Calculated properties

Q: What does LDA give for intermetallic VPdAu [Pmmm] (-2% uniaxial deformation along [001])?
A: The computed band-gap energy is 0.00 eV.

Task: estimate the N12-SX result for a 2D sheet of PbFI (uniaxial strain ε_yy = -1%, y in-plane and ⊥ shortest lattice vector).
Answer: computed band-gap energy 3.26 eV

Task: estimate the HSE06 result for intermetallic ErZrCo2 [Fm-3m].
Answer: computed band-gap energy 0.00 eV

Task: estimate the AM05+U result for ZnPb4S2Se3 [R-3m] (remark: doubtful: the gap is so narrow that the bands may be crossed or inverted).
Answer: computed band-gap energy 0.07 eV

Q: What does LDA give for Si5Ge6C [Pm] (under 3 GPa pressure)?
A: The computed band-gap energy is 0.00 eV.

Q: What does HSE06 give for GeSiO4 [I41md] (+1.5% biaxial strain in the (001) plane)?
A: The computed band-gap energy is 5.11 eV.

Q: What does HSE06+D3(BJ) give for C28H14Br2N4 [P-1]?
A: The computed band-gap energy is 0.27 eV.

Task: estimate the r2SCAN+rVV10 result for Cs2TeAt6 [I4/mmm].
Answer: computed band-gap energy 1.03 eV